[PET-OMat-S+D3(BJ) (machine-learned potential)] WSTe (space group P63mc), sheet, 4 layers: cleaving energy = 0.66 J/m2
[PET-MAD-S 1.6+D3(BJ) (machine-learned potential)] orthorhombic ZnTeMoO6 (space group P21212), freestanding sheet, 2-layer slab: cleaving energy = 0.57 J/m2
[rVV10] monoclinic Re2Mo3S7Te3 (space group Cm), freestanding sheet, 2-layer slab: cleaving energy = 0.51 J/m2
[rVV10] orthorhombic Sn2MgO3 (space group Pmmn), freestanding sheet, 2-layer slab: cleaving energy = 0.37 J/m2
[SevenNet-0+D3(BJ) (machine-learned potential)] LaFI2 (space group P63/mmc), sheet, 1 layer: cleaving energy = 0.22 J/m2
[rVV10] trigonal Ge2Te3 (space group P-31m), freestanding sheet, 1 monolayer: cleaving energy = 0.45 J/m2
[rev-vdW-DF2] rhombohedral Ge2AlTaO6 (space group R3), freestanding sheet, 2-layer slab: cleaving energy = 0.20 J/m2
[rVV10] Hf2Zr3Se4Te6 (space group Cm), sheet, 1 layer: cleaving energy = 0.39 J/m2
[rVV10] orthorhombic CaO4Cl2 (space group Ccce), freestanding sheet, 1 monolayer: cleaving energy = 0.36 J/m2
[r²SCAN+D3(BJ)] trigonal CoNbTe2 (space group P3m1), freestanding sheet, 1 monolayer: cleaving energy = 0.49 J/m2
[r²SCAN+D3(BJ)] monoclinic MoWS2Se2 (space group C2/m), freestanding sheet, 3-layer slab: cleaving energy = 0.46 J/m2
[r²SCAN+D3(BJ)] Mo2S2SeTe (space group Pm), sheet, 4 layers: cleaving energy = 0.51 J/m2
[r²SCAN+D3(BJ)] monoclinic Sn2Ti2ZrS10 (space group C2/m), freestanding sheet, 2-layer slab: cleaving energy = 0.35 J/m2
[r²SCAN+D3(BJ)] monoclinic ZrHf3Se6Te2 (space group Cm), freestanding sheet, 1 monolayer: cleaving energy = 0.33 J/m2
[r²SCAN+D3(BJ)] monoclinic Hf2S3Se (space group Pm), freestanding sheet, 4-layer slab: cleaving energy = 0.35 J/m2
[PET-MAD-S 1.6+D3(BJ) (machine-learned potential)] monoclinic Mo5S6Se4 (space group Cm), freestanding sheet, 2-layer slab: cleaving energy = 0.48 J/m2